DFT results

Calculations on a cubic Na3TlBr4(1 0 0) slab (Pm-3m, no. 221) with HSE06, with the vacuum from r2SCAN+rVV10 yield an ionisation energy by HSE06 of 4.17 eV and an electron affinity by HSE06 of 1.83 eV.